Calculated properties

Compound & Symmetry & Case & Theory & Remark & Result \\
\hline
tetragonal pentavanadium trisilicide & - & F in an interstitial position (F_{i}) & r²SCAN & with a doubt in its output & binding energy of an extra fluorine atom to the host lattice 0.39 eV \\
SrSiTeO6(2-1-12) & P312, no. 149 & - & r²SCAN & - & surface formation energy 1.03 J m-2 \\
Sr3Au11 intermetallic & Immm, no. 71 & - & r2SCAN+rVV10 & - & elongation of the equilibrium crystal habit 1.01; flatness of the Wulff construction 1.06; dominant facet family's share of the equilibrium crystal shape (ECS) area 49 %; average surface energy γ_avg of the Wulff particle 0.965 J m-2; formation energy of a 5 nm nanoparticle -0.360 eV atom⁻¹; sphericity of the equilibrium crystal shape 0.95 \\
Fe2CuGe2 (iron copper germanide) & Pmma, no. 51 & (101) surface & r²SCAN & - & surface formation energy 1.52 J m-2 \\
A-type dipraseodymium trioxide & P-3m1, no. 164 & - & r²SCAN & - & bulk modulus K 130 GPa \\
Sr2MnZn2As2O2 & I4/mmm, no. 139 & - & r²SCAN & - & theoretical band gap 0.00 eV \\
Mn2VGa intermetallic & Fm-3m, no. 225 & (110) surface & r²SCAN & on (110), N next to Mn and V, H to V & NH3 dissociation barrier relative to the adsorbed molecule at the r2SCAN level 0.90 eV; r2SCAN TS energy for NH3 dissociation relative to the gas-phase molecule and clean surface -0.115 eV \\
LaCuOTe (lanthanum copper oxytelluride) & P4/nmm, no. 129 & (102) surface & r²SCAN & - & surface formation energy 0.47 J m-2 \\
YIn2Pb intermetallic & P4/mmm, no. 123 & (101) surface & r²SCAN & - & work function φ 3.85 eV \\
ScZr5N6 (scandium zirconium nitride) & C2/m, no. 12 & - & GGA-PBEsol & - & G-modulus 165 GPa; E 408 GPa \\
Ca3Hg & Pnma & - & r2SCAN+rVV10 & - & elongation of the equilibrium crystal habit 1.06; flatness of the Wulff construction 1.005; dominant facet family's share of the equilibrium crystal shape (ECS) area 14 %; average surface energy γ_avg of the Wulff particle 0.67 J m-2; formation energy of a 5 nm nanoparticle -0.166 eV atom⁻¹; sphericity of the equilibrium crystal shape 0.97 \\
LiHfAl6 intermetallic & Fm-3m, no. 225 & - & r²SCAN & - & mean atomic volume 16.4 Å^3/atom \\